DFT results

TlHgPd<sub>2</sub> [Fm-3m, no. 225] (wavelength: 633, thickness: 10) was studied in DFT (PBEsol), where its C* value in CIELAB colour space equals 2, its flat-surface absorptance averaged over the solar spectrum equals 35 %, its visible light transmittance of a 10 nm thick film equals 37 % and its spectral width of the hyperbolic region equals 0.00 eV.

Sn<sub>3</sub>Bi<sub>2</sub>Se<sub>6</sub> [C2/m, no. 12] was studied in r2SCAN+rVV10, where its mass density equals 6.53 g/cc and its crystal binding energy relative to isolated atoms equals 3.30 eV atom⁻¹. In experiments on Sn3Bi2Se6 (cubic, Fm-3m), the density is 6.5578 g/cm³ (calculated from X-ray cell).

ReSr<sub>2</sub>LiO<sub>6</sub> [R-3, no. 148] was studied in r2SCAN meta-GGA, where its calculated energy gap equals 2.35 eV.

wurtzite InN was studied in r2SCAN meta-GGA, where its heat of formation equals -0.10 eV atom⁻¹. In the lab, InN (P63mc) shows a formation enthalpy of -4.2 kcal/mol (298 K).